Simulation summary

HfN in No. 225, indium-for-nitrogen substitution (InN), chemical-potential range limited by precipitation of the pure elements or by vacancies forming spontaneously, without other compounds as competing phases; r²SCAN (remark: not checked against measurements); heat of solution of bulk indium at the Hf-rich limit: 7.90 eV; heat of solution of bulk indium at the N-rich limit: 8.79 eV